Computed values

compound  space group  theory  remark  result
CsO8P2Re  P-3, trigonal  hybrid DFT (HSE06)  -  calculated band-gap energy 1.59 eV
Ba2Ca7Sr  Cmmm, orthorhombic  DFT (r2SCAN)  -  average Bader volume of Ba 48.7 Å3; average Bader volume of Sr 34.3 Å3; average Bader volume of Ca 50.8 Å3
Bi2Hf3Pd4Sb2  I-42m, tetragonal  DFT (r2SCAN)  -  distance between the nearest palladium and antimony atoms 2.68 angstrom; distance between the nearest hafnium and palladium atoms 2.70 angstrom; distance between the nearest palladium and bismuth atoms 2.82 angstrom
Cu17Mg7O24  Pmm2, orthorhombic  r2SCAN+U  -  distance between the nearest copper and oxygen atoms 1.92 angstrom; distance between the nearest magnesium and oxygen atoms 2.01 angstrom
AsSbSn  P3m1, trigonal  r2SCAN+rVV10  -  volume-specific absorption cross-section σ_abs/V of a small sphere in H₂O (400–700 nm) 4.1 μm²/μm³; volume-specific absorption cross-section σ_abs/V of a small sphere in H₂O (700–1350 nm) 0.95 μm²/μm³
AsB2Mg2Ni5  P4/mbm, tetragonal  DFT (r2SCAN)  -  imaginary part of the dielectric constant due to interband transitions at 0.5 eV 83; imaginary part of the dielectric constant due to interband transitions at 0.75 eV 60; imaginary part of the dielectric constant due to interband transitions at 1 eV 44; imaginary part of the dielectric constant due to interband transitions at 1.25 eV 26; imaginary part of the dielectric constant due to interband transitions at 1.5 eV 17; imaginary part of the dielectric constant due to interband transitions at 2 eV 19
MgRu2Si2  I4/mmm, tetragonal  DFT (r2SCAN)  metallic, and in good metals electrons carry most of the heat  B/G ratio 2.79; compressional wave velocity 6.26 km s⁻¹; v_t 3.08 km s⁻¹; mean sound speed 3.46 km s⁻¹; Debye characteristic temperature 412 K; κ_L,min 1.1 W/mK
GeSb2Se4  R3m, rhombohedral  r2SCAN+rVV10  -  density of states at the Fermi level with spin-orbit coupling 0.002 per eV per atom
TaPt9Zn2  P4/mmm  DFT (r2SCAN)  -  reflectivity at 450 nm 65 %; reflectivity at 550 nm 65 %; reflectivity at 633 nm 62 %; reflectivity at 650 nm 61 %
Cs2PoSe2Sn  C2/m, monoclinic  r2SCAN+rVV10  -  distance to the convex hull 11 meV per atom; cohesive energy of the solid 3.13 eV/atom; density ρ 4.98 g/cc; DFT+SOC formation energy -0.966 eV/atom
BiScSr  I4/mmm, tetragonal  r2SCAN+rVV10  -  distance between the nearest scandium and bismuth atoms 3.16 angstrom; distance between the nearest strontium and bismuth atoms 3.41 angstrom
Rh2SbO6  P42/mnm  DFT (r2SCAN)  metallic, and in good metals electrons carry most of the heat  B/G ratio 2.45; compressional wave velocity 7.23 km s⁻¹; v_t 3.72 km s⁻¹; mean sound speed 4.16 km s⁻¹; Debye characteristic temperature 559 K; κ_L,min 1.7 W/mK
As2F14H2Pb  P-1, triclinic  r2SCAN+rVV10  -  average Pb Bader charge 1.71 e; average As Bader charge 3.26 e; average H Bader charge 0.76 e; average F Bader charge -0.70 e
NbCoRhIn  F-43m  DFT (r2SCAN)  -  occupation n_4d per Nb atom 4.2; occupied Nb 4d band center relative to the Fermi level -2.77 eV; occupation n_3d per Co atom 7.8; occupied Co 3d band center relative to the Fermi level -2.35 eV; occupation n_4d per Rh atom 8.3; occupied Rh 4d band center relative to the Fermi level -3.09 eV
CeNa3Pu3S8  R-3m, rhombohedral  r2SCAN+rVV10  -  occupation n_3p per S atom 4.6; normalized first moment of the occupied S 3p projected density of states about the VBM -2.71 eV
Bi4Pd15Pt  P4/mmm, tetragonal  DFT (r2SCAN)  -  occupation n_6p per Bi atom 2.9; occupied Bi 6p band center relative to the Fermi level -4.65 eV